Within DFT-r2SCAN, the (101) facet of strontium gold silicide (SrAu2Si2) [I4/mmm, #139] (outermost layer a half-occupied layer of Sr, subsurface Au) is found to have a surface energy σ of 0.87 J/m2.

An Al-on-Sn antisite (Al_Sn) in aluminum tin oxide (Al4SnO7) [Pmn21, #31] was studied in DFT-HSE06, where its charge-state transition level (+1/0) referenced to the VBM equals 3.07 eV, its charge-state transition level (+1/0) under the CBM equals 1.60 eV, its charge-state transition level (0/−1) referenced to the VBM equals 4.32 eV and its charge-state transition level (0/−1) under the CBM equals 0.35 eV.

The (101) facet of Ba-Au-Al compound BaAu2Al [Pnma, #62] (outermost layer Ba, subsurface Au) was studied in DFT-r2SCAN, where its mean in-plane tensile surface stress equals 0.5 N/m.

Within r²SCAN+U, the BiMnO5As(010) surface [P-1, #2] (outermost layer a half-occupied layer of O, subsurface a half-occupied layer of Bi, a half-occupied layer of Bi, a half-occupied layer of O and O, from the bulk band edges) is found to have an electron affinity χ of 1.94 eV.